Task: estimate the LAK result for iridium-site silver (next to 3 Ni, 1 Ru and 6 Si) in RuIr3Ni2Si3 [P3m1, no. 156] (1 in 12).
Answer: electronic DOS in a window of about ±0.4 eV centered on the Fermi energy 0.642 states/eV per atom

Task: estimate the DFT (PBE) result for P substituting for Ge (site 8 of 9) in SnGe9 [Cm] (1 in 27).
Answer: electronic DOS in a window of about ±0.4 eV centered on the Fermi energy 0.147 states/eV per atom

Task: estimate the DFT (PBE) result for Sc substituting for Ta in ZrTa2C3 [P-3m1] (1 in 8).
Answer: electronic DOS in a window of about ±0.4 eV centered on the Fermi energy 0.261 states/eV per atom

Q: What does rev-vdW-DF2 give for Ge substituting for Al in NiCuAl [P3m1] (11.1% Ge)?
A: The electronic DOS in a window of about ±0.4 eV centered on the Fermi energy is 0.577 states/eV per atom.